DFT (LDA) run on CsRb₃Rh₂Sb₄ [No. 38] (remark: doubtful) finished: density of states within about 0.2 eV of the Fermi level = 0.517 states/eV per atom
r2SCAN+rVV10 run on WSn₃S₂Se₆ [No. 10] finished: volume = 24.6 Å³ per atom
hybrid DFT (HSE06) run on Zn4SSePo2 [I-42m] finished: lattice constant a = 5.957 Å, lattice constant c = 11.90 Å, density = 6.216 g/cm³, mean distance to the nearest neighbour = 2.497 Å, shortest distance from Se to its first shell of neighbours = 2.535 Å, longest distance from Se to its first shell of neighbours = 2.535 Å
MACE-MPA-0 (machine-learned potential) run on InSnSb [No. 186] (remark: without LO-TO splitting) finished: highest zone-center phonon = 123 cm⁻¹
PET-OMat-S (machine-learned potential) run on Cd3SnSe2Te2 [P4mm] (remark: doubtful: it relaxed to a cell whose proportions differ from the given one's by over 8%) finished: formation energy = -0.37 eV per atom
vdW-DF-cx run on HgGaTe2 [I4/mcm] finished: density of states within about 0.2 eV of the Fermi level = 0.412 states/eV per atom
DFT-PBEsol run on bcc Fe, -0.8% [111] uniaxial strain finished: orbital moment of the most magnetic element = 0.043 μB, energy relative to the unstrained cell = 0.794 meV/atom, uniaxial stress, positive in tension = -2.901 GPa
hybrid DFT (HSE06) run on LiBa2Fe2N3 [C2/c] finished: formation energy = -0.61 eV per atom